{"formula": "bare Mo(110) surface", "case": "surface Mo atom (bonded to 10 Mo, and to F of the adsorbate; 0.1 Å above the adsorbate-free surface's top heavy atom) beside intact adsorbed HF, θ = 0.89 nm⁻²", "xc": "PBEsol ΔSCF on r2SCAN+rVV10 geometries", "remark": "its lab check passed, but had no case like this; at best metastable, as a reacted form is lower", "Mo 3d5/2 BE (vs. E_F, one-point calibration to experiment) [eV]": 227.81, "ΔE_B(Mo 3d5/2) relative to the substrate line [eV]": -0.08}